Calculated properties

compound; symmetry; case; method; computed band gap Eg [eV]; measured
MgZnTe2; R3m; -; revM06; 3.84; -
PdAl; R-3m; -; vdW-DF2; 0.00; -
tetragonal SrHfO3; I4/mcm; -; r²SCAN; 4.70; SrHfO3 (cubic perovskite, Pm-3m): band gap = 6.1 eV
SnCO2Cl; C2/m; -; r²SCAN; 2.69; -
CdAlInS4; I-4; -; HSE; 2.70; CdAlInS4 (hexagonal): band gap = 3.2 eV
CdSbO2Cl; P21/m; -; PBE0; 4.20; -
Au3Ag; Cmmm; -; HSE12s; 0.00; -
ScAgSn; P63mc; -; HSE12; 0.00; -
Mg2SiTe4; I-42m; -; revM11; 6.74; -
ordered CdS0.75Se0.125Te0.125; R3m; uniaxially strained by -1% along [0001]; HSE; 0.60; -
ordered Sc2GeBr1.5Cl0.5; Cm; at the lattice parameters of Y4Ge2Br3Cl; HSE06+D3(BJ); 0.87; -
3R-WS2; R3m; biaxially strained by +1.5% in the (0001) plane; HSE06+D3(BJ); 1.26; unstrained WS2 (3R, R3m): optical gap = 2.07 eV
Ga3AlP4; P-4m2; -0.75% biaxial strain in the (001) plane; HSE; 2.23; -
CaIn4Bi2; C2/m; -; HSE12; 0.00; -
ordered Si1.5Ge0.5C3; Cm; biaxially strained by -1.5% in the (100) plane; RS-DDH; 1.32; -
zinc-blende AlP; F-43m; biaxially strained by +0.5% in the (110) plane; GGA-PBEsol; 1.41; unstrained AlP (zincblende, F-43m): band gap = 2.45 eV (298 K, indirect)
Ba2CdSbO6; Fm-3m; -; HSE; 0.00; -
hexagonal ZrO; P-62m; -; MS2; 0.00; -
Mg2InBi; P4/mmm; -; GGA-PBEsol; 0.00; -
Ga2TaAsO8; Cmmm; biaxially strained by -2.4% in the (010) plane; r²SCAN; 2.10; -
GeSiC2; P-6m2; at 1.5 GPa; HSE06+D3(BJ); 2.14; -
RbCs5P2; P3m1; -; GGA-PBEsol; 0.00; -
ordered MgSe0.5S0.5; P3m1; (3,3) superlattice; HSE; 3.77; -
AgHg2BSe4; I-4; -; LC-ωPBE; 5.04; -